Simulation summary

According to N12, Zn₄SSeTe₂ in Cm ([010] axis strained uniaxially by +3%) has an energy relative to the unstrained cell of 4.286 meV/atom and a uniaxial stress, positive in tension of 2.022 GPa.
At the r2SCAN meta-GGA level, LaSbS₂F₂ in Pmn2₁ (ε_biax = +2.25% in the (001) plane, all other strains zero) shows an energy relative to the unstrained cell of 7.391 meV/atom and a mean in-plane stress, positive in tension of 2.446 GPa.
According to PET-MAD-S 1.6 (machine-learned potential), alpha-Ti in P6₃/mmc (ε_biax = +2.4% in the (10-10) plane, all other strains zero) has an energy relative to the unstrained cell of 14.47 meV/atom and a mean in-plane stress, positive in tension of 5.401 GPa.
According to r2SCAN meta-GGA, Al₂GaInN₄ in R3m ((0001) biaxial strain, ε = -2.4%) has an energy relative to the unstrained cell of 18.84 meV/atom and a mean in-plane stress, positive in tension of -10.73 GPa.
At the BLYP level, ZnCdMg₂O₄ in P4mm ((001) biaxial strain, ε = -4.5%) shows an energy relative to the unstrained cell of 6.424 meV/atom and a mean in-plane stress, positive in tension of -4.046 GPa.
At the vdW-DF-cx level, SnSrO₃ in Imma (+1.5% shear deformation between [010] and [100]) shows an energy relative to the unstrained cell of 0.335 meV/atom and a shear stress of 0.541 GPa.
According to rigid-ion Morse (force field), anticotunnite Li₂O ([010] axis strained uniaxially by -1%) has an energy relative to the unstrained cell of 0.299 meV/atom and a uniaxial stress, positive in tension of -1.262 GPa.
At the rev-vdW-DF2 level, Cd5S3Te2 in I-4m2 (-2.25% uniaxial strain along [001]) shows an energy relative to the unstrained cell of 0.882 meV/atom and a uniaxial stress, positive in tension of -0.423 GPa.
According to DFT-LDA, SnZr₂S₂Se₄ in P3m1 (+2.4% [11-20] uniaxial strain, lateral dimensions fixed) has an energy relative to the unstrained cell of 4.770 meV/atom and a uniaxial stress, positive in tension of 2.771 GPa.
According to WC, wurtzite CdS (+0.75% shear deformation between [0001] and [1-100]) has an energy relative to the unstrained cell of 0.069 meV/atom and a shear stress of 0.112 GPa.
At the MACE-MPA-0 (machine-learned potential) level, Be₄CsP₃ in P4/mmm (+2% [100] uniaxial strain, lateral dimensions fixed) shows an energy relative to the unstrained cell of 2.953 meV/atom and a uniaxial stress, positive in tension of 2.678 GPa.
According to DFT (PBEsol), AlGaAsSb in Pmm2 ((001) biaxial strain, ε = -1.5%) has an energy relative to the unstrained cell of 3.636 meV/atom and a mean in-plane stress, positive in tension of -1.490 GPa.